Compound & Space group & System & measured & Functional & Result \\
\hline
rorisite (CaFCl) & P4/nmm & at a (001) biaxial strain of +1.2% & unstrained CaFCl (PbFCl type, P4/nmm): a = 3.894, c = 6.818 Å (single crystal, X-ray diffraction) & PBEsol & unit-cell edge length a 3.892 Å; lattice constant c 6.657 Å \\
Nb2PdAl3 & P6_3/mmc & substitutional Hf on the Nb site, substitution level 1/12 & - & r2SCAN & unit-cell edge length a 5.212 Å; lattice constant c 7.990 Å; mean distance between the dopant and its 16 nearest neighbours 3.042 Å; change in average atomic volume 0.628 % \\